According to r2SCAN+rVV10, the (1 0 0) surface plane of Tl3AsTe3 in P213, no. 198 has a surface energy per unit area of 0.31 J m⁻². According to r2SCAN+rVV10, NbIn4S2 in P-3m1, no. 164 has a ΔE_f of -0.56 eV atom⁻¹. At the Boltzmann transport in two models of scattering (r2SCAN's bands fitted to HSE06's, with spin-orbit coupling) level, ScWB4 in Cmmm, no. 65 (temperature: 600, bands: hse06, doping: 20) shows a two-signed Seebeck coefficient at 600 K of -38 μV/K. At the perturbation theory (r2SCAN) level, Ag2ZnGeTe4 in Pc, no. 7 (temperature: 900, bands: hse06, carriers: holes, doping: 19) shows an electronic dielectric constant supplied to AMSET of 10.5. According to DFT (r2SCAN), V3Ru3Os2CuGe in R3m, no. 160 has a shear modulus G of 122 GPa and a Young's modulus of 320 GPa. According to DFT (r2SCAN), ZnSc9N10 in P4/m has a ΔE_f of -1.89 eV atom⁻¹. At the DFT (r2SCAN) level, Sc6MgB8N3 in P-3m1, no. 164 (spin-orbit: if heavy) shows a r2SCAN resistivity of a square wire of width 8 nm at 300 K, including any spin-orbit correction of 27.3 μΩ-cm. According to r2SCAN+rVV10, Sn4AsSe3 in R-3m has a density of 6.31 g/cm3, a ΔE vs. competing phases of 50 meV atom⁻¹, an atomisation energy per atom of 3.43 eV atom⁻¹ and a density of states at the Fermi energy of 0.37 per eV per atom.